First-principles data

At the HSE06 on r2SCAN geometries level, an O atom (bonded to 1 In, 1 Ga and 2 Zn; 3.16 Å from the defect) at an O vacancy holding one H (charge -1; as H on metal; the missing O was bonded to 1 In, 1 Ga and 2 Zn; nearest metals Ga at 1.5 Å, Zn at 1.9 Å, In at 2.0 Å, Zn at 2.7 Å and Zn at 2.8 Å) in amorphous In-Ga-Zn oxide (In:Ga:Zn = 5:1:6) (remark: such values missed their lab check; a learned potential made the glass; it may ionize in a larger cell; metals trap two of the electrons, and in HSE06 such forms are almost never as stable as charge +1) shows a ¹⁷O quadrupole coupling constant (C_Q) of -3.38 MHz.
According to LAK on r2SCAN geometries, an O atom (bonded to 1 Ga and 2 Zn; 3.36 Å from the defect) at an O vacancy with one H 2.4 Å away (charge -1; as H on metal; the missing O was bonded to 4 Zn; the metals nearest to the vacant site are Zn at 1.6 Å, Zn at 1.6 Å, Zn at 1.8 Å, Zn at 2.3 Å and Zn at 3.2 Å) in amorphous Ga-Zn oxide (Ga:Zn = 1:5) (remark: such values missed their lab check; a learned potential made the glass; the structure isn't a minimum in HSE06; it may ionize in a larger cell; metals trap two of the electrons, and in HSE06 such forms are almost never as stable as charge +1) has a ¹⁷O quadrupole coupling constant (C_Q) of -3.87 MHz.
At the LAK on r2SCAN geometries level, an O atom (bonded to 4 In; 3.93 Å from the defect) at interstitial H (charge -1; as H on metal; nearest metals In at 1.8 Å, In at 2.0 Å, In at 3.1 Å, In at 3.2 Å and In at 3.2 Å) in amorphous In2O3 (remark: such values missed their lab check; a learned potential made the glass; usually not the lowest form at this charge) shows a ¹⁷O quadrupole coupling constant (C_Q) of -1.84 MHz.
According to r2SCAN, an O atom (bonded to 1 In, 1 Ga and 1 Zn; 2.41 Å from the defect) at an O vacancy with two H 2.2 and 4.7 Å away (charge +2; as one H on metal and a hydroxyl; the missing O was bonded to 2 In, 1 Ga and 1 Zn; the metals nearest to the vacant site are Zn at 2.0 Å, Ga at 2.1 Å, In at 2.5 Å, In at 2.9 Å and Ga at 3.2 Å) in a-In–Ga–Zn–O with cation ratio In:Ga:Zn = 1:2:1 (remark: such values missed their lab check; a learned potential made the glass) has a ¹⁷O quadrupole coupling constant (C_Q) of 5.54 MHz and an asymmetry ηQ of the quadrupole coupling tensor of 0.87.